Simulation summary

When a nearest-neighbor Ge<sub>Si</sub>–Co<sub>i</sub> pair in Si (charge +1, spin 1, about C2v symmetry, nucleus: Si with 3 Si at 2.35 to 2.39 Å, 1 Ge at 2.43 Å and 1 Co at 2.44 Å, 2.44 Å from the atom with the most spin, mean of 2 alike) is calculated with HSE06 (remark: the isotropic part lacks core polarization), the isotropic ²⁹Si hyperfine coupling a is -6.21 MHz and the axial ²⁹Si hyperfine coupling b (A∥ = a + 2b) is 0.97 MHz.
When a nearest-neighbor F<sub>C</sub>–V<sub>Si</sub> pair in 4H-SiC (4H polytype, charge 0, spin 1/2, on the hexagonal site of C and the quasi-cubic site of Si, about C1 symmetry, nucleus: Si with 4 C at 1.83 to 1.90 Å, 1.83 Å from the atom with the most spin, the highest in isotropic coupling's size of 3 such) is calculated with r2SCAN on HSE06 geometries (remark: the isotropic part lacks core polarization), the isotropic ²⁹Si hyperfine coupling a is 30.7 MHz and the axial ²⁹Si hyperfine coupling b (A∥ = a + 2b) is 0.90 MHz.
We ran r2SCAN on HSE06 geometries on Ta<sub>i</sub> in beta-Si<sub>3</sub>N<sub>4</sub> (charge +2, spin 3/2, about S6 symmetry, nucleus: Si with 4 N at 1.72 to 1.79 Å, 3.47 Å from the atom with the most spin, mean of 6 alike) (remark: the isotropic part lacks core polarization) and found that its isotropic ²⁹Si hyperfine coupling a is -8.50 MHz and its axial ²⁹Si hyperfine coupling b (A∥ = a + 2b) is -0.47 MHz.
When C on O's site next to interstitial H in alpha-quartz SiO2 (P3221) (charge 0, spin 1/2, about C1 symmetry, nucleus: Si with 3 O at 1.61 to 1.62 Å and 1 C at 1.80 Å, 1.8 Å from the atom with the most spin, mean of 2 alike) is calculated with r2SCAN on HSE06 geometries (remark: the isotropic part lacks core polarization), the isotropic ²⁹Si hyperfine coupling a is 52.0 MHz and the axial ²⁹Si hyperfine coupling b (A∥ = a + 2b) is -1.86 MHz.